Simulation summary

1. vapor-phase ligand metathesis of SiF4 with AlH3 giving SiHF3 and AlH2F: transition-state theory with Eckart tunneling on ωB97M-V//ωB97X-D3(BJ) (remark: not checked against measurements; overstated, as the saddle lies below the reactants) log10(k∞/k_coll) at 100 °C -3.2, log10(k∞/k_coll) at 200 °C -3.3, log10(k∞/k_coll) at 300 °C -3.3, log10(k∞/k_coll) at 400 °C -3.4
2. clean (0001) surface of ruthenium, reaction SiH4 → SiH3* + H*, in-plane cell area 1.01 nm², pressure of the gas 10 Pa: transition-state theory on optB88-vdW//r2SCAN+rVV10 (remark: r2SCAN+rVV10 missed its lab check on sticking probabilities; a lower, reacted state exists; an upper limit; no saddle was found) log10 of the reactive sticking probability at 250 °C 0.0
3. amorphous Si3N4 with 4.3 NH2 and 4.3 NH per nm², reaction N-H* + SiHCl3 → N-SiHCl2* + HCl, 1.16 nm² cell, gas at 10 Pa: transition-state theory on ωB97M-V//r2SCAN+rVV10 (remark: r2SCAN+rVV10 missed its lab check on sticking probabilities; its edge-sharing tetrahedra may be unusually reactive; one patch of a glass that a learned potential made; the slab has a lower form) log10 of the reactive sticking probability at 250 °C -2.3
4. the gas-phase oxidative addition RhCl(CO)2 + H2 → RhH2Cl(CO)2: transition-state theory with Eckart tunneling on ωB97M-V//ωB97X-D3(BJ) (remark: this method missed its lab check on rates; overstated, as the saddle lies below the reactants; may be far slower at low pressure) log10(k∞/k_coll) at 100 °C 0.0, log10(k∞/k_coll) at 200 °C -0.2, log10(k∞/k_coll) at 300 °C -0.6, log10(k∞/k_coll) at 400 °C -1.0
5. gas-phase reaction HfCpCl3 + B(OH)(OSiH3)2 → Hf(OB(OSiH3)2)CpCl2 + HCl, second reactant: a molecular model of boron's hydroxyl; surface modeled: silica: transition-state theory with Eckart tunneling on ωB97M-V//ωB97X-D3(BJ) (remark: not checked against measurements) log10(k∞/k_coll) at 100 °C -9.8, log10(k∞/k_coll) at 200 °C -9.2, log10(k∞/k_coll) at 300 °C -8.8, log10(k∞/k_coll) at 400 °C -8.6
6. gas-phase silyl group transfer between AlCl3 and SiHCl3 producing Al(SiCl3)Cl2 and HCl: transition-state theory with Eckart tunneling on ωB97M-V//ωB97X-D3(BJ) (remark: not checked against measurements) log10(k∞/k_coll) at 100 °C -28.8, log10(k∞/k_coll) at 200 °C -23.8, log10(k∞/k_coll) at 300 °C -20.5, log10(k∞/k_coll) at 400 °C -18.2
7. gas-phase reaction Si(CH3)3(N(CH3)2) + Si(OH)(CH3)(OSiH3)2 → Si(CH3)(OSiH3)2(OSi(CH3)3) + HN(CH3)2, second reactant: a molecular model of a silanol beside a methyl; surface modeled: a low-k organosilicate: transition-state theory with Eckart tunneling on ωB97M-V//ωB97X-D3(BJ) (remark: not checked against measurements; part of the path wasn't followed, so the barrier may be higher) log10(k∞/k_coll) at 100 °C -12.1, log10(k∞/k_coll) at 200 °C -11.3, log10(k∞/k_coll) at 300 °C -10.8, log10(k∞/k_coll) at 400 °C -10.5
8. bare Cu(111), reaction [C2F3O2]* + Ru(tmm)(CO)3 → [C2F3O2]Ru(tmm)(CO)2* + CO (Ru(tmm)(CO)3 = tricarbonyl(trimethylenemethane)ruthenium) at a full inhibitor layer of CF3COOH (bound by CF3COOH → C2O2F3* + ½ H2; 6.1 per nm²), less one molecule per cell,, 1.48 nm² cell, gas at 10 Pa: transition-state theory on optB88-vdW//r2SCAN+rVV10 (remark: not checked against measurements; no saddle was found; the products lie above the transition state; with estimated vibrations) log10 of the reactive sticking probability at 250 °C -19.7
9. gas-phase abstraction Cu(iPr-amd) + H → Cu(CH3CH(CH2)NC(CH3)NCH(CH3)CH3) + H2, iPr-amd: N,N'-diisopropylacetamidinate: transition-state theory with Eckart tunneling on ωB97M-V//ωB97X-D3(BJ) (remark: not checked against measurements; the pair may be trapped as a complex) log10(k∞/k_coll) at 100 °C -4.9, log10(k∞/k_coll) at 200 °C -4.6, log10(k∞/k_coll) at 300 °C -4.3, log10(k∞/k_coll) at 400 °C -4.1
10. bare TiN(100), reaction Ru(EtCp)(dmpd) → Ru(EtCp)* + dmpd* (Ru(EtCp)(dmpd) = (2,4-dimethylpentadienyl)(ethylcyclopentadienyl)ruthenium) at a full inhibitor layer of acetylacetone (enol) (bound by Hacac → C5H7O2* + ½ H2; 3.4 per nm²), less one molecule per cell,, 1.78 nm² cell, gas at 10 Pa: transition-state theory on r2SCAN+rVV10 (remark: not checked against measurements; from a constrained structure, not a true saddle; with estimated vibrations) log10 of the reactive sticking probability at 250 °C -48.2
11. vapor-phase ligand metathesis of Ni(CH2CHCH2)2 with Si2H6 giving NiH(CH2CHCH2) and CH2CHCH2SiH2SiH3: transition-state theory with Eckart tunneling on ωB97M-V//ωB97X-D3(BJ) (remark: not checked against measurements) log10(k∞/k_coll) at 100 °C -16.1, log10(k∞/k_coll) at 200 °C -12.8, log10(k∞/k_coll) at 300 °C -11.3, log10(k∞/k_coll) at 400 °C -10.4
12. amorphous Al2O3 with 7.2 OH per nm², reaction [C2H5O]* + Mo(NtBu)2(NMe2)2 → NMe2* + [C2H5O]Mo(NtBu)2(NMe2) (Mo(NtBu)2(NMe2)2 = bis(tert-butylimido)bis(dimethylamido)molybdenum) at a full inhibitor layer of ethanol (bound by EtOH + OH* → C2H5O* + H2O; 5.4 per nm²), 1.11 nm² cell, gas at 10 Pa: transition-state theory on optB88-vdW//r2SCAN+rVV10 (remark: not checked against measurements; from a constrained structure, not a true saddle; one patch of a glass that a learned potential made; the constraint may raise the top; the products lie above the transition state; the slab has a lower form; with estimated vibrations) log10 of the reactive sticking probability at 250 °C -17.4